| Formula | Case | Functional | Remark | Result |
|---|---|---|---|---|
| amorphous SiO2 with 4.1×10¹⁴ F atoms/cm² | etch step (*O)SiF3 + CF3(g) → *O• + SiF3(CF3)(g) (CF3• breaking the last Si-O back bond, from the Si side; once the site has reacted with 1 HF), site with one Si atom initially bonded to three F (1.56, 1.56, 1.57 Å) and one O (1.60 Å), 1.45 nm² surface cell | RPBE//r2SCAN+rVV10 | not checked against measurements; one patch of a glass that a learned potential made; one site of one small amorphous model; the surface is metastable, as it has a lower form | adsorption energy before reaction (negative if bound) 0.32 eV; reaction energy (from the separated reactants to the separated products) 2.08 eV; reaction energy (from the separated reactants to the adsorbed products, before desorption) 2.43 eV; desorption energy of the gaseous product -0.36 eV |
| fluorinated monoclinic HfO2(-111) surface at a F coverage of 18.3 nm⁻² | ligand transfer F* + SiBr4 → Br* + SiFBr3, which hands Br to a top Hf atom (originally bonded to 5 F and 3 O), surface unit cell of 1.31 nm² | HSE06-D3(BJ)//r2SCAN+rVV10 | not checked against measurements; the starting site has a lower form; the surface is metastable, as it has a lower form | adsorption energy before reaction (negative if bound) -0.70 eV; reaction energy (from the separated reactants to the adsorbed products, before desorption) -0.08 eV; reaction energy (from the separated reactants to the separated products, in the surface's lowest form found) -0.13 eV |
| clean GaP(001)-(2×4) with surface heterodimers | reaction Al(CH3)3(g) → Al(CH3)2* + CH3* (dissociative adsorption; Al(CH3)2 goes to the P atom and CH3 to the Ga atom) at the two atoms of one dimer (bare Ga and bare P), surface cell area 2.36 nm² | ωB97M-V//r2SCAN+rVV10 | not checked against measurements | adsorption energy before reaction (negative if bound) -1.35 eV; reaction energy (from the separated reactants to the product) -1.37 eV |
| dimer-reconstructed Si(100)-(2×1) surface with each dimer atom capped by one Br | etch step (*Si)2(*SiBr)SiBr + H(g) → (*Si)(*SiBr)SiHBr + *Si• (H• breaking the Si-Si back bond), surface unit cell of 1.18 nm² | r2SCAN+rVV10 | not checked against measurements | adsorption energy before reaction (negative if bound) -0.09 eV; reaction energy (from the separated reactants to the product) -0.80 eV |